Calculated properties

* SrTm2O4 (Pnma): DFT-r2SCAN vibrational Helmholtz energy A_vib at 50 K 53 meV per atom, vibrational Helmholtz energy A_vib at 100 K 51 meV per atom, vibrational Helmholtz energy A_vib at 200 K 39 meV per atom, vibrational Helmholtz energy A_vib at 298 K 19 meV per atom, vibrational Helmholtz energy A_vib at 600 K -82 meV per atom, vibrational Helmholtz energy A_vib at 1000 K -273 meV per atom